Formula  Case  Method  Average Cr–N bond length [angstrom]  Shortest intermolecular H···H distance [angstrom]  Shortest intermolecular carbon–hydrogen contact distance [angstrom]  Shortest intermolecular C···C distance [angstrom]
solid Cr(tBu-amd)2(C5H7N2) (C5H7N2 has SMILES Cc1cc(C)[n-]n1)  molecular solid crystallizing in P21/c, primitive cell containing 4 formula units  rev-vdW-DF2  2.040  2.23  2.86  3.59